Computed values

We ran RPBE on r²SCAN+rVV10 geometries on a ferroelectric o-phase (Pca21) Hf0.5Zr0.5O2 (111) layer between two grounded Ru (0001) contacts (6 cation planes thick, ordered alloy, hcp Ru strained to fit the film, abrupt single-domain model, polarization counted from cubic fluorite, with V in place of all the outermost cations and 1/2 O added for each outermost cation at its top interface) (remark: not checked against measurements; sensitive to spin) and found that its polarisation-induced change in mean electron barrier Δφn (both interfaces, up state minus down state) is 0.20 eV.
We ran TASK on r²SCAN+rVV10 geometries on a shorted capacitor of tetragonal (P4mm) PbTiO3 (001) between Pt(001) electrodes (17 cation planes thick, ending in PbO, fcc Pt strained to fit the film, abrupt single-domain model, with Ba in place of all the outermost cations at its top interface) (remark: not checked against measurements; carriers spilled into the film in r2SCAN+rVV10, so barriers and fields reflect a pinned band edge, not the interface) and found that its polarisation-induced change in mean electron barrier Δφn (both interfaces, up state minus down state) is -0.79 eV.
We ran TASK on r²SCAN+rVV10 geometries on a wurtzite Al0.67Sc0.33N(0001) thin-film capacitor with its top and bottom Mo(110) electrodes shorted together (8 cation planes thick, ordered alloy with zigzag chains of the rarer cation, bcc Mo strained to fit the film, abrupt single-domain model, with 1 N removed and 1 O added for each outermost cation at its top interface) (remark: not checked against measurements) and found that its polarisation-induced change in mean electron barrier Δφn (both interfaces, up state minus down state) is -0.35 eV.
We ran LDA on r²SCAN+rVV10 geometries on a shorted capacitor of polar (Pca21) ZrO2 (001) between Mo(110) electrodes (8 cation planes thick, bcc Mo strained to fit the film, abrupt single-domain model, polarization counted from cubic fluorite, with 1/2 F added for each outermost cation at its top interface) (remark: not checked against measurements) and found that its polarisation-induced change in mean electron barrier Δφn (both interfaces, up state minus down state) is 0.05 eV and its energy difference between the two polarisation directions (upward minus downward) is -0.10 J m⁻².
When a zero-bias junction of w-Al0.67Sc0.33N(0001) with Ti-terminated TiN(111) on both sides (8 cation planes thick, ordered alloy with zigzag chains of the rarer cation, rock-salt TiN strained to fit the film, single domain, with 1/3 O added for each outermost cation at its top interface) is calculated with r²SCAN+rVV10 (remark: not checked against measurements; the electrode is strained by up to 5.6%; an interface reacted; sensitive to spin; carriers spilled into the film in r2SCAN+rVV10, so barriers and fields reflect a pinned band edge, not the interface), the polarisation-induced change in mean electron barrier Δφn (both interfaces, up state minus down state) is 0.33 eV.
When a ferroelectric o-phase (Pca21) HfO2 (111) layer between two grounded Ru (0001) contacts (6 cation planes thick, hcp Ru strained to fit the film, abrupt single-domain model, polarization counted from cubic fluorite, with 1/2 O removed and 1/2 F added for each outermost cation at its top interface) is calculated with RPBE on r²SCAN+rVV10 geometries (remark: not checked against measurements), the polarisation-induced change in mean electron barrier Δφn (both interfaces, up state minus down state) is 0.04 eV and the energy difference between the two polarisation directions (upward minus downward) is -0.02 J m⁻².
When tetragonal (P4mm) PbTiO3(001) sandwiched between short-circuited Ir(001) electrodes (TiO2-terminated bottom, PbO-terminated top, 16 cation monolayers, fcc Ir electrodes strained to match the film, abrupt single-domain supercell) is calculated with LDA on r²SCAN+rVV10 geometries (remark: not checked against measurements; carriers spilled into the film in r2SCAN+rVV10, so barriers and fields reflect a pinned band edge, not the interface), the polarisation-induced change in mean electron barrier Δφn (both interfaces, up state minus down state) is 0.56 eV.
When a shorted capacitor of wurtzite Al0.67Sc0.33N (0001) between Pt(111) electrodes (8 cation planes thick, ordered alloy with zigzag chains of the rarer cation, fcc Pt strained to fit the film, abrupt single-domain model, with Hf in place of all the outermost cations at its top interface) is calculated with TASK on r²SCAN+rVV10 geometries (remark: not checked against measurements), the polarisation-induced change in mean electron barrier Δφn (both interfaces, up state minus down state) is -1.06 eV.
When a ferroelectric Pca2_1 Hf0.5Zr0.5O2(001) film sandwiched between Ti-terminated TiN(111) electrodes under short-circuit conditions (8 cation planes thick, ordered alloy, rock-salt TiN strained to fit the film, single domain, polarization counted from cubic fluorite, with Si in place of all the outermost cations at its top interface) is calculated with r²SCAN+rVV10 (remark: not checked against measurements; an interface reacted), the polarisation-induced change in mean electron barrier Δφn (both interfaces, up state minus down state) is -0.31 eV, the energy difference between the two polarisation directions (upward minus downward) is -0.03 J m⁻² and the voltage on the top electrode that equalizes the depths of the two ferroelectric wells, to first order is 0.04 V.